Relaxed structures from a DFT study of an In dangling bond (backed by two As and one O) near the interface of Al2O3 on In-terminated InAs(001)

They can include metastable forms and reference structures, such as a clean host or a free molecule. Learned potentials proposed many of the starting structures, and made any amorphous part.

A reaction's end (Al62As40H4In48NO104, net moment 1 μB), relaxed in r2SCAN:
259
Lattice="12.2171 0 0 0 12.2171 0 -0.1269 -0.2775 28.9809" pbc="T T T"
In 3.328 5.486 0.01
O 8.174 8.041 0.016
In 2.707 0.254 0.318
In 6.318 8.806 0.54
In 12.013 9.076 0.513
In 6.155 3.138 0.7
In 9.358 11.796 0.706
In 8.877 6.468 1.273
As 1.407 4.244 1.433
As 4.453 7.366 1.668
As 1.491 10.647 1.796
As 10.759 1.426 1.882
As 4.435 1.545 1.875
As 7.422 10.672 2.01
As 7.462 4.612 2.414
As 10.813 7.667 2.363
In 3.003 9.013 3.245
In 2.86 3.05 3.339
In 0.153 5.805 3.338
In 0.018 12.133 3.448
In 5.907 -0.003 3.477
In 9.166 2.907 3.469
In 5.788 6.141 3.649
In 9.034 9.223 3.586
As 10.71 4.458 4.925
As 1.529 7.499 4.872
As 4.453 10.543 4.891
As 7.544 1.434 4.958
As 1.488 1.47 4.957
As 4.326 4.483 5.029
As 7.505 7.617 5.01
As 10.656 10.686 5.019
In 5.994 2.977 6.447
In 9.098 6.003 6.389
In 12.161 9.002 6.405
In 2.983 12.103 6.44
In 9.065 -0.061 6.524
In 12.15 2.937 6.501
In 6.007 9.137 6.522
In 2.926 6.063 6.582
As 7.554 4.503 7.934
As 1.438 10.576 7.932
As 4.508 1.405 7.975
As 10.595 1.459 8.024
As 1.41 4.475 8.044
As 10.603 7.505 7.951
As 4.542 7.555 8.035
As 7.543 10.63 8.049
In 2.967 2.922 9.494
In 9.043 2.992 9.503
In 6.054 5.98 9.534
In 12.046 5.951 9.541
In 9.071 9.023 9.487
In 3.011 9.129 9.474
In 12.122 12.085 9.463
In 6.022 -0.059 9.575
As 1.483 7.509 10.865
As 1.409 1.402 11.004
As 4.527 4.394 11.018
As 10.607 10.567 10.977
As 7.551 1.497 11.073
As 10.545 4.422 11.124
As 7.58 7.498 11.056
As 4.474 10.64 11.074
In 2.945 5.97 12.4
In 0.019 9.037 12.373
In 9.1 -0.094 12.489
In 6.006 9.031 12.521
In 2.947 -0.015 12.586
In 12.083 2.829 12.59
In 6.003 2.936 12.675
In 9.086 6.013 12.658
As 4.373 7.511 13.923
As 10.831 7.526 13.915
As 7.486 10.677 13.942
As 1.438 4.439 13.97
As 1.395 10.599 13.989
As 10.645 1.241 14.203
As 4.456 1.399 14.235
As 7.455 4.549 14.222
In 9.203 9.171 15.154
In 8.77 2.608 15.379
In 3.173 3.29 15.523
In -0.005 5.944 15.515
In 2.916 9.146 15.512
In 5.71 5.999 15.64
H 8.212 7.729 15.642
In 11.985 11.689 15.738
In 5.88 11.878 15.717
O 7.197 1.333 16.006
O 4.721 10.087 16.126
O 10.994 9.905 16.263
O 3.998 5.004 16.513
O 10.836 5.097 16.687
O 6.365 7.529 16.941
O 1.369 6.686 16.993
O 3.754 7.694 17.142
O 1.196 0.056 17.218
Al 5.144 8.754 17.211
O 2.372 2.602 17.329
O 8.288 9.81 17.251
O 8.941 2.67 17.425
O 1.736 9.61 17.471
Al 3.019 6.088 17.582
O 9.736 7.718 17.571
Al 7.944 8.07 17.556
Al 9.766 5.937 17.697
Al 7.247 1.348 17.77
O 11.452 1.737 17.771
O 8.116 5.327 17.814
Al 10.737 9.18 17.842
O 5.998 0.071 17.94
Al 0.923 1.661 17.918
Al 1.326 8.056 18.121
O 8.65 0.454 18.437
Al 1.852 11.124 18.376
Al 8.661 10.947 18.518
Al 8.202 3.771 18.571
O 5.711 9.616 18.594
Al 9.976 1.741 18.695
O 6.71 2.782 18.721
O 10.42 10.65 18.791
O 2.597 4.851 18.943
O 11.994 8.445 18.907
O 3.418 11.45 18.931
Al 2.922 3.114 18.95
Al 5.096 11.221 18.988
O 2.415 7.333 19.303
O 7.581 7.698 19.297
O 5.482 5.116 19.412
O 10.018 5.871 19.434
O 1.587 2.099 19.581
Al 6.373 6.49 19.839
O 9.186 3.025 19.863
O 8.031 10.219 19.948
O 0.776 11.5 19.866
Al 5.771 3.53 20.025
O 4.217 2.614 20.072
Al 11.186 11.497 20.137
Al 6.57 9.145 20.178
O 10.605 0.922 20.292
O 0.225 6.168 20.321
O 5.268 7.804 20.32
O 11.544 3.38 20.414
Al 1.933 5.68 20.405
Al 11.123 5.024 20.485
Al 3.56 7.888 20.528
Al 11.637 7.808 20.556
Al 9.053 6.615 20.774
O 5.543 10.76 20.757
O 9.893 8.153 20.93
Al 0.812 2.775 21.017
O 7.459 6.048 21.189
O 2.973 9.391 21.228
Al 10.085 2.374 21.343
Al 1.54 -0.093 21.392
Al 8.931 9.72 21.413
O 6.681 3.56 21.546
O 1.704 4.209 21.55
O 3.092 6.487 21.486
O 10.612 10.52 21.509
O 3.295 0.053 21.616
O 5.925 1.048 21.629
Al 4.225 1.612 21.62
O 10.117 5.531 21.823
O 7.351 8.791 21.909
Al 4.087 10.621 21.912
O 0.297 8.257 21.962
O 0.833 1.367 22.07
Al 6.599 11.7 22.229
O 8.768 1.659 22.346
O 8.284 11.138 22.35
Al 1.665 9.31 22.511
O 0.851 10.909 22.456
Al 7.067 2.144 22.561
Al 7.085 5.132 22.66
O 3.851 2.669 22.92
O 11.011 2.943 22.863
Al 4.034 6.387 22.944
O 5.284 5.151 22.972
O 4.819 7.904 23.135
Al 11.423 10.75 23.081
O 5.366 10.887 23.16
Al 1.492 4.566 23.322
Al 8.979 0.18 23.449
O 0.115 5.596 23.403
Al 6.53 8.151 23.355
O 10.852 0.197 23.493
O 8.478 4.349 23.451
Al 10.424 4.978 23.531
Al 12.081 1.666 23.605
O 3.017 10.356 23.596
O 7.146 0.543 23.762
Al 0.005 7.421 23.766
O 1.775 8.2 23.849
Al 4.811 3.709 23.89
O 7.241 6.615 23.919
O 2.836 5.553 24.017
O 6.381 2.84 24.144
O 1.093 3.105 24.214
O 10.444 6.737 24.249
O 11.485 9.36 24.164
Al 4.272 11.271 24.437
O 6.581 9.058 24.949
O 4.506 0.648 25.032
Al 8.338 3.586 25.03
O 8.94 11.329 24.962
Al 2.679 9.143 25.062
O 0.677 0.853 25.174
O 10.092 4.101 25.237
Al 6.509 1.25 25.3
O 4.511 4.497 25.518
Al 7.502 10.438 25.527
Al 3.399 5.918 25.699
Al 7.333 6.379 25.695
O 0.315 7.474 25.676
O 8.217 1.972 25.826
Al 1.396 2.403 25.794
O 3.584 7.718 25.762
O 4.218 10.126 25.784
Al 11.972 9.26 25.887
Al 10.489 6.896 25.98
O 1.428 10.104 25.992
O 7.27 4.595 26.078
Al 5.222 8.406 26.166
O 6.466 11.708 26.216
O 11.381 10.92 26.417
Al 0.697 11.751 26.374
O 5.88 6.841 26.51
O 8.776 6.993 26.512
Al 4.146 1.35 26.613
Al 9.692 11.153 26.575
O 5.673 2.219 26.652
O 2.824 2.357 26.694
Al 5.686 4.003 26.726
Al 11.024 3.959 26.693
O 0.296 3.12 26.927
O 10.715 8.423 26.912
O 8.435 9.905 26.917
O 2.287 5.636 27.04
O 11.367 5.658 27.042
Al 5.13 10.949 27.112
Al 0.738 6.555 27.158
Al 8.753 1.801 27.544
O 9.39 0.177 27.737
H 8.923 5.626 27.657
O 5.533 9.368 27.716
O 4.092 -0.042 27.754
O 10.164 2.865 27.796
Al 9.126 8.548 27.788
O 0.999 0.336 27.932
O 5.087 4.31 28.361
H 7.762 4.753 28.367
H 9.281 4.157 28.452
N 8.731 5.025 28.464
O 0.923 7.541 28.534
O 7.605 2.025 28.778
In -0.119 2.079 28.779
O 10.068 9.734 28.954

A reaction's end (Al62As40H4In48NO104, net moment 1 μB), relaxed in r2SCAN:
259
Lattice="12.2171 0 0 0 12.2171 0 -0.1269 -0.2775 28.9809" pbc="T T T"
In 5.932 2.628 0.196
In 2.675 0.148 0.335
In 6.36 8.694 0.47
In 12.033 9.037 0.511
In 9.391 11.647 0.734
In 9.222 6.316 0.894
H 6.866 4.357 1.177
As 1.413 4.184 1.447
As 4.465 7.301 1.61
As 10.809 1.311 1.833
As 1.497 10.576 1.826
As 4.425 1.423 1.891
As 7.432 10.539 1.992
As 10.852 7.609 2.331
As 7.72 4.75 2.353
In 3.037 8.931 3.226
In 2.899 3.052 3.33
In 0.162 5.746 3.334
In 9.2 2.767 3.36
In 0.051 12.08 3.473
In 5.955 12.096 3.478
In 5.861 6.142 3.56
In 9.049 9.095 3.562
As 1.54 1.437 4.938
As 7.57 1.379 4.912
As 10.685 4.372 4.866
As 1.556 7.43 4.856
As 4.46 10.473 4.889
As 4.434 4.457 4.965
As 7.526 7.554 5.031
As 10.666 10.604 4.984
In 6.034 2.923 6.43
In 9.126 5.928 6.388
In -0.028 8.949 6.39
In 3.008 12.058 6.439
In 12.165 2.896 6.466
In 2.99 6.004 6.541
In 6.029 9.09 6.53
In 9.102 12.102 6.493
As 7.573 4.448 7.936
As 10.626 7.454 7.931
As 1.456 10.531 7.921
As 4.537 1.366 7.958
As 10.621 1.411 8
As 1.443 4.433 7.998
As 4.562 7.505 8.032
As 7.57 10.599 8.032
In 2.986 2.886 9.477
In 9.073 2.941 9.498
In 6.071 5.934 9.539
In 12.083 5.908 9.515
In 9.094 8.982 9.472
In 3.031 9.087 9.47
In 12.142 12.044 9.459
In 6.05 -0.093 9.57
As 1.5 7.47 10.857
As 1.427 1.373 10.993
As 4.53 4.361 11.021
As 7.595 7.467 11.045
As 10.625 10.525 10.973
As 7.568 1.467 11.075
As 10.573 4.391 11.104
As 4.493 10.61 11.062
In 2.946 5.937 12.414
In 0.035 8.991 12.374
In 6.018 8.999 12.518
In 9.116 12.087 12.486
In 2.97 -0.039 12.582
In 12.105 2.806 12.587
In 9.108 5.984 12.644
In 6.019 2.914 12.682
As 4.374 7.493 13.922
As 10.842 7.49 13.924
As 7.494 10.652 13.937
As 1.42 4.432 13.995
As 1.415 10.568 13.976
As 10.662 1.218 14.194
As 4.461 1.389 14.24
As 7.471 4.54 14.223
In 9.222 9.162 15.151
In 8.789 2.59 15.37
In 3.176 3.287 15.529
In 2.925 9.131 15.526
In -0.012 5.936 15.574
In 5.722 6.002 15.645
H 8.273 7.714 15.671
In 12.012 11.668 15.719
In 5.896 11.872 15.719
O 7.222 1.321 15.984
O 4.728 10.087 16.112
O 11.014 9.89 16.252
O 4 5.009 16.511
O 10.926 5.14 16.877
O 6.385 7.566 16.895
O 1.398 6.73 16.986
O 1.181 0.082 17.211
O 3.775 7.704 17.172
Al 5.161 8.772 17.215
O 8.306 9.831 17.245
O 2.358 2.626 17.337
O 8.928 2.676 17.421
O 1.75 9.64 17.483
Al 3.033 6.099 17.582
O 9.745 7.742 17.633
Al 7.955 8.088 17.557
Al 7.269 1.37 17.752
O 11.448 1.799 17.783
Al 9.798 5.976 17.827
Al 10.745 9.203 17.845
O 6.019 0.09 17.919
Al 0.912 1.685 17.924
O 8.154 5.357 17.859
Al 1.335 8.086 18.131
O 8.66 0.473 18.446
Al 1.865 11.164 18.375
Al 8.675 10.966 18.519
Al 8.209 3.785 18.575
O 5.695 9.649 18.6
Al 9.978 1.763 18.71
O 6.708 2.807 18.692
O 10.441 10.683 18.776
O 2.583 4.889 18.948
O 11.996 8.462 18.91
O 3.432 11.517 18.903
Al 2.903 3.149 18.953
Al 5.107 11.266 18.985
O 2.396 7.367 19.336
O 7.535 7.752 19.273
O 5.486 5.164 19.372
O 1.572 2.132 19.598
O 9.994 5.907 19.578
Al 6.39 6.521 19.842
O 9.206 3.056 19.864
O 8.057 10.231 19.949
O 0.79 11.563 19.855
O 4.207 2.647 20.048
Al 5.747 3.563 19.971
Al 11.199 11.531 20.129
Al 6.579 9.175 20.169
O 10.628 0.955 20.295
Al 1.932 5.734 20.419
O 0.203 6.186 20.38
O 5.278 7.832 20.352
O 11.537 3.392 20.546
Al 3.571 7.926 20.535
Al 11.115 5.034 20.584
Al 11.635 7.843 20.561
O 5.571 10.839 20.745
Al 0.852 2.819 21.049
Al 9.081 6.592 20.975
O 9.901 8.144 21.029
O 7.45 6.049 21.212
O 3.019 9.461 21.189
Al 1.542 0.004 21.385
Al 10.089 2.393 21.374
Al 8.932 9.742 21.429
O 6.588 3.59 21.505
O 3.11 6.522 21.499
O 10.608 10.556 21.494
O 3.298 0.135 21.596
Al 4.232 1.702 21.643
O 1.725 4.26 21.551
O 5.92 1.149 21.734
O 0.327 8.341 21.921
O 7.376 8.782 21.899
Al 4.11 10.715 21.876
O 10.087 5.426 21.978
O 0.819 1.439 22.129
O 8.776 1.621 22.303
Al 6.618 11.812 22.27
Al 1.697 9.398 22.45
O 0.856 10.984 22.416
O 8.271 11.137 22.378
Al 6.999 5.072 22.637
Al 7.13 2.317 22.685
O 3.654 2.776 22.869
O 10.981 3.03 23.01
O 5.249 5.14 23.042
Al 4.042 6.421 22.963
Al 11.441 10.803 23.052
O 4.866 7.902 23.19
O 5.369 10.955 23.157
Al 6.581 8.111 23.328
Al 1.644 4.575 23.351
O 0.276 5.644 23.408
Al 8.992 0.184 23.457
O 10.863 0.235 23.504
O 8.075 3.913 23.456
Al 10.768 4.971 23.611
O 2.998 10.419 23.557
Al 12.072 1.733 23.687
O 1.862 8.235 23.727
O 7.203 0.568 23.814
Al 0.124 7.504 23.773
Al 4.661 3.699 23.92
O 7.311 6.545 23.861
O 2.924 5.598 24.086
O 11.539 9.434 24.138
O 6.052 2.674 24.23
O 10.603 6.787 24.205
O 1.107 3.193 24.295
Al 4.242 11.289 24.416
O 6.597 9.01 24.925
O 8.952 11.297 24.972
O 4.428 0.648 25.065
Al 8.377 3.595 25.132
Al 2.586 9.179 25.051
O 0.532 1.026 25.314
Al 6.424 1.222 25.3
O 10.032 4.286 25.289
Al 7.483 10.427 25.487
O 4.421 4.372 25.587
Al 7.232 6.329 25.634
O 0.553 7.693 25.657
O 4.219 10.138 25.745
Al 3.613 6.006 25.77
O 3.482 7.817 25.787
O 8.118 1.984 25.868
Al 1.28 2.592 25.936
Al 10.385 6.876 25.909
Al 11.97 9.326 25.865
O 1.414 10.263 25.943
Al 5.147 8.435 26.04
O 7.216 4.579 26.107
O 5.612 6.723 26.222
O 6.429 11.682 26.196
O 8.67 6.988 26.413
Al 0.63 11.841 26.404
O 11.348 10.948 26.489
Al 4.021 1.292 26.632
Al 9.643 11.075 26.602
Al 5.653 3.941 26.725
O 10.649 8.431 26.741
O 5.599 2.116 26.849
O 2.705 2.292 26.822
O 11.471 5.816 26.872
O 8.358 9.845 26.894
Al 10.83 4.128 26.96
O 0.286 3.428 27.1
O 2.399 5.709 27.052
Al 0.832 6.647 27.067
Al 5.118 10.893 27.099
Al 8.762 1.689 27.522
O 10.322 2.454 27.542
H 8.776 5.329 27.558
O 5.536 9.281 27.649
Al 9.097 8.484 27.686
O 4.074 -0.109 27.779
O 9.142 0.012 27.789
O 0.959 0.332 28.005
N 9.369 4.775 28.178
O 5.06 4.226 28.376
H 8.787 3.981 28.457
O 0.956 7.56 28.513
In 12.073 2.072 28.733
O 7.756 2.244 28.809
O 8.073 7.624 28.89
O 10.07 9.622 28.885
In 3.162 5.141 28.962

A reaction's end (Al62As40H4In48NO104, net moment 1 μB), relaxed in r2SCAN:
259
Lattice="12.2171 0 0 0 12.2171 0 -0.1269 -0.2775 28.9809" pbc="T T T"
In 3.324 5.489 0.01
O 8.168 8.043 0.017
In 2.701 0.257 0.318
In 6.314 8.81 0.541
In 12.007 9.079 0.511
In 6.153 3.14 0.7
In 9.351 11.801 0.705
In 8.873 6.471 1.274
As 1.403 4.246 1.433
As 4.449 7.369 1.668
As 1.486 10.649 1.796
As 10.754 1.427 1.883
As 4.43 1.549 1.875
As 7.418 10.675 2.011
As 7.46 4.613 2.415
As 10.809 7.67 2.362
In 2.999 9.016 3.245
In 2.855 3.052 3.34
In 0.149 5.807 3.337
In 0.014 12.135 3.448
In 5.902 0 3.476
In 9.162 2.908 3.472
In 5.783 6.142 3.648
In 9.03 9.225 3.585
As 10.707 4.462 4.926
As 1.525 7.501 4.872
As 4.449 10.546 4.891
As 7.54 1.435 4.959
As 1.483 1.473 4.958
As 4.322 4.484 5.03
As 7.501 7.618 5.009
As 10.652 10.688 5.02
In 5.99 2.978 6.449
In 9.093 6.005 6.389
In 12.156 9.003 6.405
In 2.979 12.105 6.441
In 9.061 -0.06 6.525
In 12.145 2.94 6.502
In 6.003 9.139 6.521
In 2.922 6.065 6.582
As 7.549 4.505 7.935
As 1.433 10.578 7.932
As 4.503 1.407 7.975
As 10.59 1.46 8.024
As 1.405 4.477 8.045
As 10.599 7.506 7.952
As 4.538 7.557 8.035
As 7.538 10.631 8.049
In 2.962 2.923 9.495
In 9.038 2.992 9.504
In 6.049 5.982 9.534
In 12.04 5.952 9.542
In 9.066 9.024 9.488
In 3.006 9.13 9.474
In 12.117 12.086 9.463
In 6.016 -0.058 9.575
As 1.479 7.51 10.866
As 1.403 1.403 11.004
As 4.522 4.395 11.018
As 10.602 10.568 10.977
As 7.545 1.497 11.074
As 10.541 4.423 11.124
As 7.574 7.499 11.056
As 4.469 10.641 11.074
In 2.94 5.971 12.4
In 0.014 9.038 12.373
In 9.095 -0.094 12.489
In 6 9.031 12.522
In 2.942 -0.015 12.586
In 12.078 2.829 12.591
In 5.997 2.936 12.676
In 9.08 6.013 12.657
As 4.368 7.512 13.924
As 10.826 7.526 13.914
As 7.481 10.677 13.944
As 1.433 4.44 13.969
As 1.39 10.599 13.99
As 10.639 1.241 14.203
As 4.45 1.4 14.236
As 7.449 4.549 14.222
In 9.197 9.169 15.154
In 8.763 2.607 15.378
In 3.167 3.29 15.524
In -0.009 5.945 15.515
In 2.911 9.145 15.514
In 5.705 5.998 15.641
H 8.206 7.726 15.642
In 11.98 11.689 15.739
In 5.873 11.878 15.718
O 7.191 1.333 16.006
O 4.715 10.086 16.127
O 10.988 9.905 16.263
O 3.991 5.005 16.513
O 10.835 5.094 16.688
O 6.36 7.528 16.944
O 1.363 6.688 16.993
O 3.749 7.694 17.144
O 1.19 0.057 17.218
Al 5.14 8.754 17.213
O 2.365 2.603 17.33
O 8.287 9.806 17.254
O 8.933 2.668 17.425
O 1.73 9.611 17.472
Al 3.013 6.088 17.582
O 9.732 7.715 17.57
Al 7.941 8.065 17.557
Al 9.763 5.934 17.695
Al 7.242 1.348 17.77
O 11.445 1.737 17.771
O 8.112 5.326 17.808
Al 10.728 9.181 17.842
O 5.992 0.071 17.94
Al 0.917 1.663 17.918
Al 1.318 8.058 18.122
O 8.644 0.454 18.437
Al 1.846 11.125 18.377
Al 8.655 10.946 18.52
Al 8.196 3.771 18.569
O 5.708 9.617 18.594
Al 9.97 1.741 18.696
O 6.703 2.783 18.72
O 10.414 10.651 18.791
O 2.59 4.854 18.944
O 11.986 8.447 18.907
O 3.412 11.45 18.931
Al 2.914 3.117 18.951
Al 5.091 11.221 18.988
O 2.406 7.335 19.305
O 7.578 7.694 19.301
O 5.476 5.116 19.412
O 10.009 5.869 19.433
O 1.579 2.102 19.582
Al 6.364 6.491 19.842
O 9.178 3.025 19.862
O 8.025 10.219 19.948
O 0.77 11.501 19.867
Al 5.765 3.531 20.025
O 4.21 2.616 20.072
Al 11.18 11.499 20.138
Al 6.564 9.146 20.18
O 10.599 0.923 20.292
O 0.216 6.17 20.322
O 5.261 7.806 20.32
O 11.536 3.382 20.416
Al 1.925 5.683 20.406
Al 11.114 5.026 20.487
Al 3.553 7.89 20.529
Al 11.63 7.81 20.556
Al 9.042 6.62 20.769
O 5.537 10.761 20.757
O 9.886 8.155 20.929
Al 0.804 2.778 21.018
O 7.45 6.049 21.191
O 2.966 9.393 21.229
Al 10.078 2.376 21.343
Al 1.533 -0.091 21.393
Al 8.925 9.721 21.414
O 6.674 3.561 21.547
O 3.085 6.488 21.486
O 10.605 10.521 21.51
O 3.288 0.055 21.616
O 5.918 1.049 21.63
Al 4.218 1.614 21.62
O 1.696 4.211 21.551
O 10.107 5.536 21.823
O 7.345 8.792 21.91
Al 4.08 10.623 21.913
O 0.29 8.259 21.963
O 0.826 1.369 22.07
Al 6.592 11.701 22.229
O 8.761 1.66 22.346
O 8.277 11.14 22.35
Al 1.658 9.313 22.512
O 0.845 10.911 22.458
Al 7.06 2.145 22.561
Al 7.077 5.133 22.662
O 3.843 2.671 22.92
O 11.004 2.943 22.863
Al 4.026 6.388 22.945
O 5.276 5.152 22.973
O 4.812 7.905 23.135
Al 11.416 10.751 23.082
O 5.359 10.889 23.161
Al 1.484 4.568 23.323
Al 8.972 0.182 23.449
O 0.106 5.599 23.403
Al 6.523 8.152 23.356
O 10.845 0.199 23.494
O 8.471 4.35 23.452
Al 10.414 4.984 23.531
Al 12.073 1.668 23.605
O 3.011 10.358 23.597
O 7.139 0.545 23.763
Al -0.002 7.424 23.767
O 1.768 8.202 23.849
Al 4.803 3.711 23.89
O 7.233 6.616 23.92
O 2.827 5.555 24.017
O 6.373 2.842 24.144
O 1.085 3.107 24.215
O 11.479 9.361 24.165
O 10.436 6.74 24.251
Al 4.266 11.273 24.438
O 4.499 0.65 25.032
Al 8.331 3.588 25.031
O 6.574 9.059 24.95
O 8.933 11.331 24.962
Al 2.673 9.145 25.062
O 0.671 0.855 25.175
O 10.085 4.106 25.239
Al 6.501 1.252 25.3
O 4.504 4.5 25.519
Al 7.495 10.44 25.527
Al 3.391 5.919 25.699
Al 7.326 6.382 25.696
O 0.309 7.475 25.677
O 8.209 1.975 25.827
Al 1.388 2.405 25.795
O 3.578 7.72 25.763
O 4.212 10.128 25.785
Al 11.967 9.261 25.888
Al 10.482 6.898 25.982
O 1.423 10.105 25.993
O 7.263 4.598 26.078
Al 5.215 8.408 26.168
O 6.459 11.71 26.217
O 11.376 10.921 26.417
Al 0.691 11.753 26.375
O 5.874 6.843 26.513
O 8.77 6.996 26.512
Al 4.139 1.353 26.613
Al 9.687 11.155 26.574
O 5.666 2.221 26.653
O 2.816 2.36 26.694
Al 5.679 4.005 26.726
Al 11.015 3.962 26.695
O 0.287 3.12 26.928
O 10.71 8.425 26.915
O 8.429 9.907 26.917
O 2.28 5.637 27.041
O 11.361 5.661 27.044
Al 5.123 10.952 27.112
Al 0.731 6.557 27.16
Al 8.746 1.802 27.545
O 9.39 0.181 27.735
H 8.907 5.632 27.657
O 5.526 9.37 27.718
O 4.085 -0.04 27.754
O 10.152 2.871 27.799
Al 9.12 8.551 27.789
O 0.992 0.338 27.933
H 9.257 4.158 28.447
O 5.084 4.312 28.362
H 7.741 4.769 28.367
N 8.713 5.03 28.463
O 0.918 7.544 28.535
O 7.597 2.012 28.781
In 12.09 2.082 28.781
O 10.061 9.737 28.955
